First-principles data

Calculations on hexagonal Th₂YB₆C₃ (P6/mmm) with r2SCAN yield an electrons per atom (filled shells, Y 4d) of 2.0, a band centre from the Fermi level (filled shells, Y 4d) of -3.71 eV, an electrons per atom (filled shells, Th 6d) of 2.2, a band centre from the Fermi level (filled shells, Th 6d) of -4.16 eV, an electrons per atom (filled shells, Th 5f) of 0.6 and a band centre from the Fermi level (filled shells, Th 5f) of -2.10 eV.
Calculations on Cs3La3US8 (R-3m) with r2SCAN+rVV10 yield an electrons per atom (filled shells, U 5f) of 2.8, a band centre from the valence band top (filled shells, U 5f) of -0.94 eV, an electrons per atom (filled shells, S 3p) of 4.8 and a band centre from the valence band top (filled shells, S 3p) of -2.63 eV.
With r2SCAN, we obtain for tetragonal Zn₁₂Tm (I4/mmm) an electrons per atom (filled shells, Tm 5d) of 3.2, a band centre from the Fermi level (filled shells, Tm 5d) of -2.29 eV, an electrons per atom (filled shells, Zn 3d) of 10 and a band centre from the Fermi level (filled shells, Zn 3d) of -7.87 eV.
With r2SCAN+U, we obtain for trigonal WSnMnO₆ (P3̄1c) an electrons per atom (filled shells, Mn 3d) of 5.1, a band centre from the valence band top (filled shells, Mn 3d) of -2.04 eV, an electrons per atom (filled shells, Sn 5s) of 0.6, a band centre from the valence band top (filled shells, Sn 5s) of -7.12 eV, an electrons per atom (filled shells, Sn 5p) of 0.8 and a band centre from the valence band top (filled shells, Sn 5p) of -4.94 eV.
Calculations on rhombohedral ZnAuPdBa (R3m) with r2SCAN yield an electrons per atom (filled shells, Ba 5p) of 6.0, a band centre from the Fermi level (filled shells, Ba 5p) of -13.83 eV, an electrons per atom (filled shells, Pd 4d) of 9.6, a band centre from the Fermi level (filled shells, Pd 4d) of -2.68 eV, an electrons per atom (filled shells, Au 5d) of 9.8 and a band centre from the Fermi level (filled shells, Au 5d) of -4.72 eV.
With r2SCAN, we obtain for orthorhombic Ir₆Rh₅Ni (Immm) an electrons per atom (filled shells, Ni 3d) of 8.7, a band centre from the Fermi level (filled shells, Ni 3d) of -2.19 eV, an electrons per atom (filled shells, Rh 4d) of 8.1, a band centre from the Fermi level (filled shells, Rh 4d) of -3.44 eV, an electrons per atom (filled shells, Ir 5d) of 7.8 and a band centre from the Fermi level (filled shells, Ir 5d) of -3.65 eV.
Calculations on monoclinic CoCa₃O₆ (C2) with r2SCAN+U yield an electrons per atom (filled shells, Co 3d) of 6.8, a band centre from the valence band top (filled shells, Co 3d) of -4.59 eV, an electrons per atom (filled shells, O 2p) of 5.0 and a band centre from the valence band top (filled shells, O 2p) of -2.09 eV.
With r2SCAN+rVV10, we obtain for tetragonal SnMgSrCl₆ (P4₂nm) an electrons per atom (filled shells, Sn 5s) of 2.0, a band centre from the valence band top (filled shells, Sn 5s) of -4.30 eV, an electrons per atom (filled shells, Sn 5p) of 1.3, an electrons per atom (filled shells, Cl 3p) of 5.7 and a band centre from the valence band top (filled shells, Cl 3p) of -2.42 eV.
With r2SCAN, we obtain for tetragonal CoMnScC₂ (I4̄m2) an electrons per atom (filled shells, Sc 3d) of 1.8, a band centre from the Fermi level (filled shells, Sc 3d) of -2.78 eV, an electrons per atom (filled shells, Mn 3d) of 5.8, a band centre from the Fermi level (filled shells, Mn 3d) of -2.52 eV, an electrons per atom (filled shells, Co 3d) of 7.7 and a band centre from the Fermi level (filled shells, Co 3d) of -2.76 eV.
Calculations on Ag3Au6Ga (P21/m) with r2SCAN yield an electrons per atom (filled shells, Ga 4p) of 2.4 and a band centre from the Fermi level (filled shells, Ga 4p) of -4.45 eV.
With r2SCAN, we obtain for monoclinic V₂CoAg₂Se₆ (C2/m) an electrons per atom (filled shells, Se 4p) of 4.5 and a band centre from the Fermi level (filled shells, Se 4p) of -3.32 eV.
Calculations on triclinic AuPd₇Mg₄ (P1̄) with r2SCAN yield an electrons per atom (filled shells, Pd 4d) of 9.6, a band centre from the Fermi level (filled shells, Pd 4d) of -2.69 eV, an electrons per atom (filled shells, Au 5d) of 9.7 and a band centre from the Fermi level (filled shells, Au 5d) of -4.64 eV.